Calculated properties

Within G0W0@ωB97X-D3(BJ)//ωB97X-D3(BJ), gaseous WClBr2 (name: dibromochlorotungsten) (remark: not checked against measurements) is found to have a binding energy of occupied level 7, counted from the highest, with levels of like energy grouped of 12.3 eV, a binding energy of occupied level 8, counted from the highest, with levels of like energy grouped of 13.0 eV, a binding energy of occupied level 9, counted from the highest, with levels of like energy grouped of 13.1 eV, a binding energy of occupied level 10, counted from the highest, with levels of like energy grouped of 13.3 eV, a binding energy of occupied level 11, counted from the highest, with levels of like energy grouped of 14.1 eV and a binding energy of occupied level 12, counted from the highest, with levels of like energy grouped of 24.2 eV.